Q: What does r2SCAN give for Ge(SeO3)2 (P21/c) (at 300 K)?
A: The frequency at 50% cumulative lattice thermal conductivity for 100 nm grains is 73 1/cm and the frequency at 90% cumulative lattice thermal conductivity for 100 nm grains is 184 1/cm.